r2SCAN meta-GGA predicts that the point defect Be_i in Ni5Ge3 in No. 15 has a ΔM_tot of the cell on adding one Be atom of 0.00 Bohr magnetons.
r2SCAN, of the electrons alone, at long wavelengths gives Ba4HfO6 in No. 167 an optical index n of 2.004 and a birefringence of 0.051.
r2SCAN meta-GGA gives Mo4O11 in P21/c a magnetic moment per atom of 0.0 μ_B/atom.
r2SCAN meta-GGA gives the (211) surface of HfCrCo in Amm2 a surface energy σ of 2.4 J/m2.
HSE06 with spin-orbit coupling where it matters, at 300 K gives MgAgAs-type ScAuSn a valence-band DOS effective mass m_d* from HSE06 of 0.81 m_e.
HSE06 hybrid DFT gives the neutral point defect V_O in HfSnO4 in No. 13 (under oxygen-rich conditions) a formation enthalpy of 4.6 eV.
r2SCAN meta-GGA predicts that CrGa4 in Im-3m has a volume per atom of 18 Å3/atom.
a search for hops corrected in HSE06 (with a learned potential, which alone relaxed some or all structures) gives 2H-barium nickel trioxide (ion: Cu, by: interstitial, directions: 1) a HSE06 migration barrier of interstitial Cu along the lowest-energy path of 0.917 eV.